DFT results

cubic EuRh$_2$ [Fd-3m], biaxial ε$_∥$ = -1.2%, (001) plane by DFT-PBEsol => N(E) within ~0.2 eV of E$_F$ 2.571 states/eV per atom, spin polarization ratio near the Fermi energy 76.30 %, largest on-site spin moment 6.624 μ_B, energy relative to the unstrained structure 3.012 meV per atom, average in-plane normal stress (+ tensile, − compressive) -2.372 GPa
tetragonal SrCo$_2$SiGe [I4mm], at the lattice parameters of SrRh$_2$SiGe by DFT-HSE06 (remark: doubtful: the cell isn't fully relaxed) => N(E) within ~0.2 eV of E$_F$ 0.388 states/eV per atom, spin polarization ratio near the Fermi energy -11.24 %, largest on-site spin moment 1.770 μ_B